## ScHCl2 (P63/mmc)
a fit to the RPA's screening (on r2SCAN's bands) results
inverse screening radius: 1.34 Å⁻¹

## LiBH4 phase III
a fit to the RPA's screening (on r2SCAN's bands) results
inverse screening radius: 1.22 Å⁻¹

## PbBrCl (Pnma)
a fit to the RPA's screening (on r2SCAN's bands) results
inverse screening radius: 1.23 Å⁻¹

## Pb2Mg5Se7 (R-3m)
a fit to the RPA's screening (on r2SCAN's bands) results
inverse screening radius: 1.20 Å⁻¹

## RbKBi2O4 (C2)
a fit to the RPA's screening (on r2SCAN's bands) results
inverse screening radius: 1.26 Å⁻¹

## BiMg2GaS5 (P3m1)
a fit to the RPA's screening (on r2SCAN's bands) results
inverse screening radius: 1.23 Å⁻¹

## Rb2BaMgBr6 (Fm-3m)
a fit to the RPA's screening (on r2SCAN's bands) results
inverse screening radius: 1.16 Å⁻¹

## HfGeO4 (I41/a)
a fit to the RPA's screening (on r2SCAN's bands) results
inverse screening radius: 1.52 Å⁻¹

## Cs2KP (P63/mmc)
a fit to the RPA's screening (on r2SCAN's bands) results
inverse screening radius: 1.06 Å⁻¹

## CdBe4Te5 (I-4)
a fit to the RPA's screening (on r2SCAN's bands) results
inverse screening radius: 1.20 Å⁻¹

## ordered KBa0.5Sr0.5As (P-6m2)
a fit to the RPA's screening (on r2SCAN's bands) results
inverse screening radius: 1.16 Å⁻¹

## CdP2 (Pna21)
a fit to the RPA's screening (on r2SCAN's bands) results
inverse screening radius: 1.21 Å⁻¹

## LiInS2 (Cm)
a fit to the RPA's screening (on r2SCAN's bands) results
inverse screening radius: 1.19 Å⁻¹

## Na4HgSb2 (R-3m)
a fit to the RPA's screening (on r2SCAN's bands) results
inverse screening radius: 0.98 Å⁻¹

## B1 SrS
a fit to the RPA's screening (on r2SCAN's bands) results
inverse screening radius: 1.25 Å⁻¹

## ordered K0.5Na0.5BF4 (R32)
a fit to the RPA's screening (on r2SCAN's bands) results
inverse screening radius: 1.47 Å⁻¹

## K2Be3SiAs4 (Cm)
a fit to the RPA's screening (on r2SCAN's bands) results
inverse screening radius: 1.21 Å⁻¹

## chalcopyrite CuAlS2 (I-42d)
a fit to the RPA's screening (on r2SCAN's bands) results
inverse screening radius: 1.28 Å⁻¹

## GeCl2 (Fdd2)
a fit to the RPA's screening (on r2SCAN's bands) results
inverse screening radius: 1.20 Å⁻¹

## Rb2AgAs (Cmcm)
a fit to the RPA's screening (on r2SCAN's bands) results
inverse screening radius: 1.13 Å⁻¹

## LiAlH4 (I41/a)
a fit to the RPA's screening (on r2SCAN's bands) results
inverse screening radius: 1.18 Å⁻¹

## PbICl (Pnma)
a fit to the RPA's screening (on r2SCAN's bands) results
inverse screening radius: 1.21 Å⁻¹

## K2AgBi (Cmcm)
a fit to the RPA's screening (on r2SCAN's bands) results
inverse screening radius: 1.07 Å⁻¹

## ZnGeF6 (R-3)
a fit to the RPA's screening (on r2SCAN's bands) results
inverse screening radius: 1.45 Å⁻¹

## PbAu2S2 (P41212)
a fit to the RPA's screening (on r2SCAN's bands) results
inverse screening radius: 1.26 Å⁻¹

## CaCdB2O5 (Pc)
a fit to the RPA's screening (on r2SCAN's bands) results
inverse screening radius: 1.44 Å⁻¹

## BiSbS2Cl2 (Pmc21)
a fit to the RPA's screening (on r2SCAN's bands) results
inverse screening radius: 1.23 Å⁻¹

## w-AlN
a fit to the RPA's screening (on r2SCAN's bands) results
inverse screening radius: 1.38 Å⁻¹

## Pb2AlBr7 (P31m)
a fit to the RPA's screening (on r2SCAN's bands) results
inverse screening radius: 1.14 Å⁻¹

## CaZn2P2 (P-3m1)
a fit to the RPA's screening (on r2SCAN's bands) results
inverse screening radius: 1.29 Å⁻¹

## Mg2AlSbSe5 (P3m1)
a fit to the RPA's screening (on r2SCAN's bands) results
inverse screening radius: 1.18 Å⁻¹

## α-SnSe (Pnma)
a fit to the RPA's screening (on r2SCAN's bands) results
inverse screening radius: 1.20 Å⁻¹